Computed values

alpha-quartz SiO2, H at an interstitial site complexed with a Sn substitutional on Si, net charge +1 e / r²SCAN / Bader atomic charge at a single Si site (distance to defect centre: 4.0 Å): 3.22 e
clean Ru(0001) surface, Si atom (in C5H16NSi2; bonded to N and 2 C, and to Ru of the surface) of reacted SiMe3(NHSiMe3) (split into C5H16NSi2 (on Ru) and CH3 (on Ru)), 0.99 nm⁻² coverage / r2SCAN on r2SCAN+rVV10 geometries (remark: other products may be lower) / ground-state partial charge on Si from Bader analysis: 2.21 e / Bader atomic charge q(Si) in the core-hole final state, hole charge counted: 1.45 e / number of electrons gained by the adsorbate on core-hole formation from Bader analysis, which overestimates the charge transfer: 0.99
beta-Si3N4 (0001) (clean surface), surface Si atom (bonded to 3 N, and to O of the adsorbate; 1.7 Å below the adsorbate-free surface's top heavy atom; one of 2 alike) beside reacted O3 (split into O (on Si) and O2 (on N and Si)), 0.67 nm⁻² coverage / r2SCAN on r2SCAN+rVV10 geometries (remark: the surface is metastable, as it has a lower form; other products may be lower) / ground-state partial charge on Si from Bader analysis: 3.12 e / Bader atomic charge q(Si) in the core-hole final state, hole charge counted: 3.16 e / max–min spread in initial-state Si 2p3/2 chemical shifts among like atoms: 0.54 eV
bare NiSi (010) substrate (Pnma axes, b < a, c), surface Si atom (bonded to 4 Ni and Si, and to Ru of the adsorbate; 0.1 Å above the adsorbate-free surface's top heavy atom) beside reacted RuCp2 (rearranged), 0.89 nm⁻² coverage / r2SCAN on r2SCAN+rVV10 geometries (remark: the thin slab distorts; the surface is metastable, as it has a lower form; other products may be lower) / ground-state partial charge on Si from Bader analysis: 0.38 e / Bader atomic charge q(Si) in the core-hole final state, hole charge counted: -0.34 e